Simulation summary

formula & space group & method & MLIP-relaxed volume [Å^3/atom] & formation energy (MLIP relaxation, no DFT) [eV per atom] & MLIP E_hull (MLIP-relaxed structure) [meV/atom] \\
\hline
monoclinic FeLu2Li2O5 & P21/m & a learned potential, which relaxed it where DFT didn't & 11.06 & -2.900 & 67 \\
trigonal Pd4La7As6 & P-3m1 & the learned potential PET-MAD, at its own relaxed structure and not DFT's & 25.65 & -1.452 & 66 \\
InIBr & C2/c & the learned potential PET-MAD, at its own relaxed structure and not DFT's & 40.07 & -0.758 & 26 \\
rhombohedral OsW2As2Te2 & R-3m & a learned potential, which relaxed it where DFT didn't & 19.96 & 0.087 & 273 \\
CaPtSb & P213 & the learned potential PET-MAD, at its own relaxed structure and not DFT's & 25.72 & -0.984 & 101 \\
tetragonal CuTcAs & P4/nmm & the learned potential PET-MAD, at its own relaxed structure and not DFT's & 15.27 & -0.022 & 175 \\
hexagonal Sn5Tl2Ni3Cs2 & P6/mmm & a learned potential, which relaxed it where DFT didn't & 29.37 & -0.216 & 69 \\
triclinic Fe3Tl2NaO6 & P1 & a learned potential, which relaxed it where DFT didn't & 17.05 & -1.406 & 85 \\
cubic Pb3Pa4 & I-43d & the learned potential PET-MAD, at its own relaxed structure and not DFT's & 28.65 & -0.106 & 136 \\
Ca13Pt4 & Im-3 & a learned potential, which relaxed it where DFT didn't & 36.22 & -0.383 & 119 \\
Rb2Ni2O5 & C2/m & the learned potential PET-OMATPES, at its own relaxed structure and not DFT's & 15.23 & -1.014 & 225 \\
orthorhombic Al5Ru2Nd & Immm & the learned potential PET-OMat, at its own relaxed structure and not DFT's & 18.19 & -0.497 & 138 \\